Simulation summary

| Formula | Symmetry | Functional | Remark | Density of states within about 0.2 eV of the Fermi energy [states/eV per atom] |
|---|---|---|---|---|
| Ca3IrAl3Si2 | P-62m | HSE06 | doubtful | 0.588 |